polar orthorhombic Hf₀.₅Zr₀.₅O₂ (No. 29) with 3.12% of the anions replaced by N and 1.56% of the O sites vacant to balance charge, (001) film at 0% biaxial strain, one quasi-random Hf16Zr16O61N2 cell, uniform polarization reversal with oxygen crossing the cation planes, through Pbcm by r²SCAN (remark: the same calculation in r2SCAN+rVV10 missed its lab check; real films switch at far lower fields) => intrinsic coercive field from the path's steepest slope (forward) 18.3 MV/cm, intrinsic coercive field from the path's steepest slope (backward) 17.4 MV/cm
(111) face of bare nickel, ordered monolayer of the thiol C12H26S (R-SH → RS* + ½ H2, R = dodecyl) by optB88-vdW on rev-vdW-DF2 geometries (remark: this kind of calculation missed its lab check; at one density or more, not fully relaxed) => packing density with the lowest energy per molecule (out of 3.85, 4.81 and 5.5) 5.50 molecules/nm²